Calculated properties

The reaction GeH4(g) → GeH3* + H* (dissociative adsorption; GeH3 goes to the Al adatom and H to the N rest atom) at an adatom and the nearest rest atom (bare Al and bare N) on clean AlN(000-1)-2×2 with Al adatoms (1.00 nm² cell) was studied in rev-vdW-DF2//r²SCAN+rVV10 (remark: not checked against measurements; other bonds change too; the product isn't quite the equation's), where its reaction energy with the separated reactants as the zero of energy, to the product equals -1.98 eV.
PtAl2 [Fm-3m] was studied in PBEsol on rescaled r²SCAN geometries (remark: not checked against measurements), where its bulk ballistic G/A along [1-10] (T = 300 K) equals 0.890 ×10¹⁵ S/m².
Si–O bond cleavage in Si(OH)2F-OSi(OH)3 (a cluster model of SiO2) by H3PO4 in aqueous solution (plus 2 explicit H2O, etchant conc. 1 M, proceeding associatively) was studied in ωB97M-V/SMD//B3LYP-D4 (remark: this method missed its lab check), where its ΔG_RC relative to isolated reactants (T = 25 °C) equals -1.4 kJ mol⁻¹, its Gibbs free energy of the first transition state (Si-O bond formation) relative to the separated reactants at 25 °C equals 28.4 kJ mol⁻¹, its ΔG(separated reactants → intermediate adduct) at 25 °C equals 26.2 kJ mol⁻¹, its ΔG‡ of the second TS (Si–O scission with H transfer, 25 °C) measured from the separated reactants equals 48.8 kJ mol⁻¹ and its Gibbs free energy change from the separated reactants to the product complex at 25 °C equals 20.3 kJ mol⁻¹.
F_O in low-density a-InGaZnO4 (5.24 g/cm³) (at an O site with original bond lengths of 1.82 and 1.89 Å (Ga–O) and 2.03 Å (Zn–O)) was studied in HSE06 (relaxed in HSE06) (remark: a learned potential made the glass; not checked against measurements; one site in one model), where its Fermi level, counted upwards from the conduction band minimum, at which the ion takes two electrons and parts into a neutral O vacancy and a distant ion (charge +1) equals 0.58 eV.
A Cl atom (in Cl3Si; bonded to Si; Cl-Si 2.05 Å; one of 2 alike) of the adsorbed product of the step Si2Cl6 → SiCl3* + SiCl3* (SiCl3 = trichlorosilyl) on bare rutile-phase TiO2 (110) substrate (θ = 0.87 nm⁻²) was studied in r²SCAN ΔSCF on r²SCAN+rVV10 geometries (remark: its lab check passed, but had no case like this; the product may have lower forms), where its Cl 2p3/2 BE (vs. E_vac of the adsorbate-free surface, one-point calibration to experiment) equals 204.40 eV.
gaseous BiOF (name: fluorooxobismuth) was studied in binary-encounter-Bethe (BEB) theory on G0W0 levels//ωB97X-D3(BJ) (remark: not checked against measurements), where its total cross section for ionization by electron impact at 12 eV equals 0.266 Å², its total cross section for ionization by electron impact at 15 eV equals 1.07 Å², its total cross section for ionization by electron impact at 20 eV equals 2.59 Å², its total cross section for ionization by electron impact at 30 eV equals 4.75 Å², its total cross section for ionization by electron impact at 50 eV equals 6.66 Å² and its total cross section for ionization by electron impact at 70 eV equals 7.21 Å².
the Mg-doped Σ9 (114)[1-10] symmetric tilt grain boundary in bcc W (substitutional (W replaced), solute loading 1.17 atoms per nm²) was studied in PBEsol + spin-orbit coupling + Landauer transport (remark: the same calculation in r2SCAN missed its lab check on pure metals' clean boundaries; may not be converged), where its added area-specific resistance vs. the undoped boundary equals 0.010 fΩ m², its areal resistance equals 1.61 fΩ m², its mean probability of electron backscattering at the interface equals 56.5 % and its ballistic Landauer conductance per unit area equals 0.3510 ×10¹⁵ S/m².
Within r²SCAN+rVV10, polar orthorhombic (Pca21) Hf0.75Zr0.25O2 with Al on 6.25% of the cation sites and compensating vacancies on 1.56% of the O sites (stress-free, one quasi-random Hf23Zr7Al2O63 cell, uniform polarization reversal with the polar and spacer layers swapping roles) is found to have an average relative displacement of anions and cations on polarization reversal of 0.454 Å and an effective charge of an anion over its travel of -1.95 e.
Within HSE06+D3(BJ), an S vacancy with added Cl near the interface of amorphous HfO2 on monolayer WS2 (1.5 Å into the monolayer WS2 from interface 1) (remark: one site in one model; this method missed its lab check) is found to have an a_iso (183W, atom with the most spin, q = 0) of -29.2 MHz.
The band of the bend of NH bonded to two Si (the lower in wavenumber of 2 such; 3 modes per cell) at the reacting site before the step N-H* + HfI4 → N-HfI3* + HI on β-Si3N4(0001) with surface densities of 6.0 nm⁻² for NH2 and 6.0 nm⁻² for NH (lateral cell size 1.5 nm²) was studied in rev-vdW-DF2 (remark: such values missed their lab check in r2SCAN+rVV10), where its intensity-weighted mean harmonic frequency equals 785 cm-1.
Magnesium-site manganese (Mn_Mg) in rock-salt MgO (M_tot = 4 μ_B at q = +1, M_tot = 5 μ_B at q = 0) was studied in HISS (remark: such values missed their lab check), where its Franck–Condon shift d_FC in charge state +1, from the geometry of charge state 0 equals 1.75 eV, its Huang–Rhys factor in charge state +1, starting from the geometry of charge state 0 equals 25, its effective phonon frequency ħΩ for charge state +1 in the +1/0 configuration coordinate diagram equals 67 meV, its Franck–Condon shift d_FC in charge state 0, from the geometry of charge state +1 equals 1.96 eV, its Huang–Rhys factor in charge state 0, starting from the geometry of charge state +1 equals 28 and its effective phonon frequency ħΩ for charge state 0 in the +1/0 configuration coordinate diagram equals 66 meV.
Within rev-vdW-DF2//r²SCAN+rVV10, the removal of one surface atom as H2O(g) on initially clean bixbyite Y2O3(111) after adsorption of 1.5 HBr/nm² (lateral cell area of 1.94 nm²) (remark: not checked against measurements; an upper bound) is found to have a minimum removal energy over the sites sampled, any ligands coming from the surface of 3.22 eV.
The 10 O atoms (those within 4 Å of the defect) at interstitial H (charge -1; as H on metal; nearest metals Ga at 1.5 Å, Ga at 2.5 Å, Ga at 2.8 Å, Ga at 3.0 Å and Ga at 3.1 Å) in amorphous Ga-Zn-O with Ga:Zn = 2:1 was studied in r2SCAN (remark: not checked against measurements; a learned potential made the glass; usually not the lowest form at this charge; without the cell's charged background, about 0.2 eV higher per unit of positive charge), where its initial-state ⟨E_B(defect) − E_B(no defect)⟩ for the O 1s level of the same atoms equals 0.03 eV.
the reaction Ni(iPr-dad)2(g) + 3/4 [AlH(CH3)2]2(g) → NiAl(s) + 1/2 Al(CH3)3(g) + 4 CH3CH(CH3)NCH2(g) + 1/2 CH3CCH(g) (iPr-dad: 1,4-diisopropyl-1,4-diazabutadiene) was studied in ωB97M-V with measured sublimation enthalpies and rev-vdW-DF2's formation energy of the solid (remark: this method missed its lab check), where its enthalpy of reaction at 298 K equals 0.77 eV.
the aqueous cleavage of the Si-Si bond of SiH(OH)2-SiH3 (a cluster model of silicon) by F⁻ with NH4⁺ (3 further explicit waters, etchant at 1 mol/L, its parts already together, associative path) was studied in PBE0-D3(BJ)/SMD//B3LYP-D4 (remark: this method missed its lab check; the change with temperature is unreliable), where its log10 of the pseudo-first-order Eyring rate constant per bond in s⁻¹ at 80 °C and 1 mol/L preassociated etchant equals 3.9.
the O-site Cl dopant in amorphous InGaZnO (In/Ga/Zn = 1/2/1) (where the host O had bonds of 1.85 Å to Ga, 1.94 Å to Zn and 2.27 Å to In) was studied in r2SCAN (remark: a learned potential made the glass; not checked against measurements; one site in one model), where its Fermi level, counted upwards from the conduction band minimum, at which the ion takes two electrons and parts into a neutral O vacancy and a distant ion (charge +1) equals 0.43 eV.
Within HSE06 on r²SCAN geometries, a Ga atom (bonded to 4 O; 2.69 Å from the defect) at an O vacancy holding one H (charge -1; as H on metal; the missing O was bonded to 1 In, 1 Ga and 1 Zn; nearest metals Ga at 1.5 Å, Zn at 1.9 Å, In at 2.0 Å, Zn at 3.4 Å and Zn at 3.7 Å) in a-In–Ga–Zn–O with cation ratio In:Ga:Zn = 2:1:2 (remark: such values missed their lab check; a learned potential made the glass; it may ionize in a larger cell; metals trap two of the electrons, and in HSE06 such forms are almost never as stable as charge +1) is found to have a C_Q (e²qQ/h) of ⁷¹Ga of 11.5 MHz.
An O atom (in C2CoNO3; bonded to N; accepting an H bond from O) of the adsorbed product of the step Co(CO)3(NO) → Co(CO)2(NO)* + CO on (101) surface of α-cristobalite SiO2 with a single-silanol density of 4.9 nm⁻² (θ = 0.61 nm⁻²) was studied in PBEsol ΔSCF on r²SCAN+rVV10 geometries (remark: not checked against measurements; the product may have lower forms), where its chemical shift ΔE_b of the oxygen 1s binding energy relative to oxygen bonded to nitrogen in Co(CO)3(NO) vapour equals -1.25 eV.
Within r²SCAN on r²SCAN+rVV10 geometries, the reaction Ge-Se + HF → Ge-F + H-Se of one molecule with one Ge-Se bond in vitreous GeSe (one scissile bond of 2.55 Å selected for a low-lying transition state, with 2 Se around the target Ge and 2 Ge around the leaving Se, whose other bond is at 107° to it) (remark: barely checked against measurements; a learned potential made the glass; probably about 0.2 eV too low, to judge by coupled cluster on molecules; the attacked bond doesn't fully break) is found to have a ΔE‡ (relative to the separated gas molecule and glass) of 0.42 eV and a ΔE‡ relative to the molecule's lowest minimum beside the bond of 0.64 eV.
Within harmonic transition-state theory on r²SCAN+rVV10//rev-vdW-DF2, the reaction HCOOH* → HCO* + OH* on Rh(111) precovered with 2.5 Me-amd per nm² (1.57 nm² cell, Me-amd: N,N'-dimethylacetamidinate) (remark: the same calculation in rev-vdW-DF2 missed its lab check on clean surfaces' barriers; the barrier may be too high, as the path starts above the reactants' lowest state; any barrier to entering the layer is left out; the slab's lower magnetic state isn't used) is found to have a base-10 logarithm of the reaction probability per incident gas molecule at 300 °C, if not blocked by the layer of 0.0.
the reaction IrCl(CO)3* + Si* → Ir(CO)3* + SiCl* on Si-terminated IrSi(011) (axes b < a < c) precovered with 7.6 Si per nm² (simulation cell of 1.57 nm² in the surface plane) was studied in harmonic transition-state theory on r²SCAN+rVV10//rev-vdW-DF2 (remark: the same calculation in rev-vdW-DF2 missed its lab check on clean surfaces' barriers; an adsorbed state may be short-lived; it may split as it lands; the path may rise further; only an estimate, as no saddle converged; may be too fast, as any rise to the separated fragments isn't counted), where its log10 of the forward rate constant in s⁻¹ at 200 °C, per site at unit coverages equals 2.1, its log10 of the forward rate constant in s⁻¹ at 300 °C, per site at unit coverages equals 4.0 and its log10 of the forward rate constant in s⁻¹ at 400 °C, per site at unit coverages equals 5.3.
Within r2SCAN, an In atom (bonded to 6 O; 3.74 Å from the defect) at an O vacancy holding one H (charge -1; as H on metal; the missing O was bonded to 4 In; nearest metals In at 1.5 Å, In at 2.1 Å, In at 2.2 Å, In at 2.5 Å and Zn at 3.7 Å) in amorphous In-Ga-Zn oxide (In:Ga:Zn = 5:1:6) (remark: not checked against measurements; a learned potential made the glass; it may ionize in a larger cell; metals trap two of the electrons, and in HSE06 such forms are almost never as stable as charge +1; without the cell's charged background, about 0.2 eV higher per unit of positive charge; with the core hole its sign may differ) is found to have an In 1s BE shift (initial state only) vs. mean In BE of the defect-free film of -0.42 eV and an initial-state chemical shift of the In 1s XPS binding energy from the same atom's defect-free value of -0.10 eV.
Within rev-vdW-DF2, the SiH3Cl* → SiH2Cl* + H* step on CoSi2(111) with Si termination and 3.4 EtCp per nm² preadsorbed (simulation cell of 1.49 nm² in the surface plane) (remark: this method missed its lab check on clean surfaces' barriers; the layer has a lower arrangement that the search missed; DFT didn't follow the whole path) is found to have a forward activation barrier from the adsorbed reactant of 1.30 eV and a transition-state energy referenced to the vapour-phase reactant of 0.96 eV.
AlAs cluster Al(OH)2(H2O)-AsH2, first transition state of aqueous Al-As bond oxidation by H2O2 (3 further explicit waters, etchant at 1 mol/L, multistep oxidation; at this point: Al-O forms) was studied in B3LYP-D4/C-PCM, where its Al–As_LG distance (LG: leaving group) equals 2.459 Å, its abs(ν_imag) equals 58 cm-1, its internuclear distance of the nascent Al–O bond equals 2.735 Å and its bond angle between the attacking and departing groups equals 82 deg.